* (112̄0) Rb₂NaMnH₆ surface in P3̄m1, trigonal, thickness t = 8.9 Å: DFT (r2SCAN) electron affinity χ 1.74 eV
* Cs3CdBr5 in I4/mcm, Al substituting for Cd, 1 in 4: DFT (r2SCAN) substitutional energy 1.19 eV